Computed values

compound; space group; case; theory; remark; result
cobalt nickel antimonide Co3Ni3Sb2; P4mm, tetragonal; +1% uniaxial strain along [100], other dimensions held; DFT (PBEsol); -; "nearest-neighbor distance averaged over all atoms 2.577 Å; shortest center-to-vertex distance in the Co coordination polyhedron 2.563 Å; distance from cobalt to the furthest atom in its first coordination sphere 2.610 Å"
MgHf2O5; Cmcm; -; DFT (PBEsol); -; calculated energy band gap 4.70 eV
Cd2MgS2Se; Imm2, orthorhombic; -; DFT (PBE); doubtful: it includes the strain energy of another functional's geometry; heat of formation -0.87 eV/atom
YBiTa2O4S4; -; two-dimensional crystal; hybrid DFT (HSE06); doubtful; electron affinity 2.81 eV